With r2SCAN, we obtain for a (101)-oriented surface of monoclinic hafnium zirconium carbide HfZrC (C2/m, no. 12) a surface energy σ of 1.88 J/m².

With isotropic Eliashberg theory in r2SCAN, we obtain for hexagonal Mg₆B₂N (P6̄m2, no. 187) (spin-orbit: if heavy) an isotropic Eliashberg Tc of 5.5 K.

With r2SCAN, we obtain for hexagonal yttrium thorium hydride YTh₂H₆ (P6̄2m, no. 189) a V/N of 12.2 Å³/atom.

Calculations on rhombohedral ordered Sn₀.₅Ge₀.₅Te (R3m, no. 160) with AFQMC on the volume (with the RPA's size correction) yield an equilibrium volume V0 from auxiliary-field QMC of 29.79 Å³/atom, an AFQMC volume correction of 0.8 % and an AFQMC bulk modulus of 31 GPa.

Calculations on triclinic ordered Ga₂Te₁.₅Se₁.₅ (P1, no. 1) with DD-r2SCANH with spin-orbit coupling yield a theoretical band gap of 2.00 eV.

Calculations on a (210)-oriented surface of orthorhombic titanium ruthenium silicide TiRuSi (Pnma, no. 62) with r2SCAN yield a surface energy σ of 2.28 J/m².

With r2SCAN's bands fitted to HSE06's (with spin-orbit coupling), we obtain for monoclinic ordered Hg₀.₂₅Zn₀.₇₅Sb₂ (P2₁, no. 4) (temperature: 600, bands: hse06, carriers: electrons, doping: 19) a band gap used in the calculation (HSE06 with spin-orbit coupling) of 0.93 eV.

Calculations on Ca2Ge3O8 (C2/m) (temperature: 300) with HSE06 yield a κL along c at room temperature (HSE06, phonon BTE) of 9.92 W/m-K.

Calculations on AgInTeSe (I212121) with r2SCAN+rVV10 yield a V/N of 30.4 Å³/atom.

With r2SCAN, we obtain for Ti2WTl (Fm-3m) a bulk modulus of 159 GPa.

With r2SCAN, we obtain for orthorhombic magnesium scandium telluride MgScTe₂ (Pmma, no. 51) a current spin polarization P (majority minus minority) of 0.00 %, a ħω_p (minimum over directions) of 2.38 eV, a maximum plasma frequency over all directions of 3.25 eV, a ρλ figure of merit of 28.8 10⁻¹⁶ Ω m², a product of bulk resistivity and mean free path along the most favourable axis of 20.5 10⁻¹⁶ Ω m² and a resistivity scaling figure of merit ρ0 × λ (worst axis) of 36.6 10⁻¹⁶ Ω m².

Calculations on a (0001)-oriented surface of trigonal sodium scandium arsenide Na₁₃Sc₂As₃ (P3̄m1, no. 164) with r2SCAN yield a surface energy σ of 0.12 J/m².

Calculations on In2Al3Sb5 (C2) with r2SCAN+rVV10 yield a V/N of 31.2 Å³/atom.

With optB86b-vdW, we obtain for YSbTe4 (Pccm) a total magnetic moment per atom of 0.00 μ_B/atom.

Calculations on rhombohedral Ge₂SiAs (R3̄m, no. 166) with HSE06 yield a theoretical Eg^dir of 0.38 eV.

With r2SCAN+rVV10, we obtain for a (311)-oriented surface of orthorhombic ordered Mg₀.₅Zn₀.₅Sb₂ (F222, no. 22) (remark: may be polar) a surface energy σ of 0.55 J/m².

Calculations on LiCd5As3Se (Ibca) with r2SCAN+rVV10 yield a V/N of 24.7 Å³/atom.

With r2SCAN+rVV10, we obtain for rhombohedral HfAs₂S₂ (R3̄m, no. 166) (temperature: 300) a four-phonon scattering rate of heat-carrying phonons normalized to their total rate at room temperature (Boltzmann equation, r2SCAN functional) of 16.0 % and a r2SCAN BTE mean free path Λ50 at 50% thermal conductivity accumulation at room temperature of 95.4 nm.

Calculations on monoclinic strontium dysprosium oxide Sr₃DyO₄ (C2/m, no. 12) with r2SCAN+rVV10 yield a bulk modulus of 111 GPa.

With HSE06 with spin-orbit coupling, we obtain for triclinic Bi₂Sb₂C₃H₆Te₅Cl₂ (P1, no. 1) an Eg (HSE06+SOC) of 0.32 eV, a valence-band-edge spin splitting calculated with HSE06 of 139 meV, a HSE06 k-linear spin-splitting coefficient at the VBM of 1.56 eV Å, a relative weight of the Rashba component in the HSE06 valence-band-edge spin texture of 99 %, a HSE06 share of the spin texture along one axis near the VBM of 58 % and an overall single-axis fraction of the VBM spin texture (HSE06) of 56 %.

Calculations on rhombohedral AlSi₈As (R3m, no. 160) with r2SCAN+rVV10 yield a highest principal lattice thermal conductivity (LTC) at room temperature from an r2SCAN phonon BTE calculation of 70.86 W/m-K.

Calculations on tetragonal scandium zirconium titanium nitride Sc₅Zr₂TiN₈ (I4/mmm, no. 139) with r2SCAN yield a bulk modulus of 237 GPa.

With r2SCAN+DMFT at 600 K with no U on the anions, we obtain for monoclinic lithium palladium chromium oxide LiPdCrO₄ (P2/m, no. 10) a photon energy at which an insulator's DMFT absorption coefficient reaches 5 μm⁻¹ of 1.6 eV, a share of incident solar energy absorbed by a 200 nm thin film in DMFT of 58 %, an α(633 nm) from DMFT of 11.6 per μm and a DMFT reflectance at 633 nm of 24 %.

With r2SCAN+D4, we obtain for monoclinic Bi₄As₄O₁₁S (Pc, no. 7) a total magnetic moment per atom of 0.00 μ_B/atom.

Calculations on Sr2PaP3 (C2/m) with r2SCAN yield an optical dielectric constant of 10.08, a frequency of the lowest Γ-point optical mode of 30 cm⁻¹, a maximum zone-center phonon frequency with LO-TO splitting of 317 cm⁻¹ and a mean polar phonon frequency of 37 cm⁻¹.

Calculations on monoclinic Ta₃SeS₈ (P2₁/m, no. 11) with r2SCAN yield a ħω_p (minimum over directions) of 1.05 eV, a maximum plasma frequency over all directions of 8.00 eV, an ωp,a of 8.00 eV, a b-axis plasma frequency of 3.50 eV, a c-axis plasma frequency of 1.49 eV and a root mean square Fermi velocity of 8.95 10⁵ m/s.

With r2SCAN, we obtain for monoclinic yttrium thorium boride YThB₅ (P2₁/c, no. 14) a rigidity modulus of 114 GPa and a modulus of elasticity of 270 GPa.

Calculations on NaLiYScSeS3 (R3m) with r2SCAN with the gap of HSE06, with independent particles yield an Im(ñ) of the film at 193 nm of 1.15 and a film refractive index at 193 nm of 2.21.

With r2SCAN, we obtain for trigonal thallium scandium telluride TlSc₄Te₇ (P3̄m1, no. 164) a rigidity modulus of 12 GPa and a modulus of elasticity of 32 GPa.

Calculations on CsGaS₂-mC16 (C2/c, no. 15) with HSE06 with spin-orbit coupling where it matters, at 300 K yield an electron density-of-states effective mass (HSE06) of 0.49 m₀.

With r2SCAN, we obtain for YNb5C6 (C2/m) a bulk modulus of 275 GPa.

With anisotropic Eliashberg theory in r2SCAN, we obtain for tetragonal lanthanum copper germanide LaCuGe₃ (I4mm, no. 107) an anisotropic Eliashberg Tc (r2SCAN) of 1.9 K.